{"formula": "Ta_Mo + H adatom pair in a suspended 2H-MoSe₂ monolayer", "xc": "rev-vdW-DF2", "remark": "the same atoms are lower as another defect; such values missed their lab check", "charge-state transition level (0/-) referenced to the VBM [eV]": 1.66, "charge-state transition level (0/-) under the CBM [eV]": -0.17, "(0/-1) charge transition level relative to the vacuum level [eV]": -3.88}
{"formula": "Ge in place of one Si atom 2.7 Å below the Si-terminated hexagonal MoSi2(10-11) surface", "xc": "BEEF-vdW on rescaled rev-vdW-DF2 geometries", "remark": "the same calculation in rev-vdW-DF2 missed its lab check on pure metals", "substitution energy of Ge for Si relative to bulk Ge and bulk Si [eV]": 0.72, "segregation energy E_seg with respect to the same type of site at a depth of 4.5 Å (negative if this site is favoured) [eV]": -0.03}
{"formula": "*SiCl₃CH₃ → *SiCl₂CH₃ + *Cl on C54-TiSi₂(111) (Si-terminated)", "xc": "harmonic transition-state theory on r²SCAN+rVV10//rev-vdW-DF2", "remark": "the same calculation in rev-vdW-DF2 missed its lab check on barriers", "log10(k1/s⁻¹), forward step, T = 200 °C": 3.4, "log10(k1/s⁻¹), forward step, T = 300 °C": 5.0, "log10(k1/s⁻¹), forward step, T = 400 °C": 6.0, "log10 of the backward rate constant in site⁻¹ s⁻¹ at 300 °C and unit coverages": 2.1, "log10 of the reactive uptake coefficient per gas-surface collision at T = 300 °C": -8.1}
{"formula": "Si(NiPr₂)(g) dissociating to Si(g) and NiPr₂(g)", "xc": "PBE0-D3(BJ)//ωB97X-D3(BJ)", "remark": "not checked against measurements", "dissociation energy at 0 K [eV]": 3.82}